DFT results

compound & symmetry & system & theory & remark & net magnetic moment μ [μ_B/atom] & expt. \\
\hline
triclinic Cr$_3$Se$_4$ & P$\bar{1}$, triclinic & - & TM & - & 0.00 & - \\
tetragonal CrPt$_2$Ag & P4/mmm, tetragonal & - & hybrid DFT (HSE06) & - & 0.00 & - \\
monoclinic Cr$_3$Mg$_4$Al$_4$ & Cm, monoclinic & - & BEEF-vdW & - & 0.96 & - \\
MnPd4Pt & C2/m & +1% biaxial strain in the (001) plane & DFT (PBEsol) & - & 0.00 & - \\
PbMn2F6 & P-31m & spins alternating (0001) planes & hybrid DFT (HSE06) & - & 0.00 & - \\
tetragonal Ni$_5$Au & P4/mmm, tetragonal & - & MS0 & - & 0.60 & - \\
cubic Ba$_2$UMnS$_6$ & Fm$\bar{3}$m, cubic & +0.5% axial strain in the [110] direction & hybrid DFT (HSE06) & - & 0.50 & - \\
Heusler FeCo$_2$Ge & Fm$\bar{3}$m, cubic & -3% (110) biaxial strain & SOGGA & - & 1.29 & unstrained FeCo2Ge (Fm-3m): saturation moment per atom = 1.39 μB (at 4.2 or 5 K) \\
stannite-type Cu$_2$CoGeSe$_4$ & - & - & DFT (r2SCAN) & not the ground state & 0.37 & - \\
orthorhombic FePd$_3$B$_4$ & Pmm2, orthorhombic & - & TM & - & 0.19 & - \\
tetragonal Fe$_3$Pt$_2$Pd$_3$ & P$\bar{4}$m2, tetragonal & constrained to the Fe$_3$Pt$_2$Ni$_3$ lattice & DFT (r2SCAN) & - & 1.37 & - \\
trigonal MgMnCl$_6$ & P312, trigonal & - & PBEsol+SOC & - & 0.37 & - \\
monoclinic V$_2$Mn$_2$C$_3$ & C2/m, monoclinic & - & AM05 & - & 0.56 & - \\
O3-lithium nickelate & - & external pressure of 2 GPa & DFT (PBEsol) & - & 0.25 & - \\
tetragonal Ir$_2$CoAl$_3$ & P4/mmm, tetragonal & - & DFT (r2SCAN) & - & 0.07 & - \\
orthorhombic CsUAuS$_3$ & Cmcm, orthorhombic & - & DFT-LDA & - & 0.33 & - \\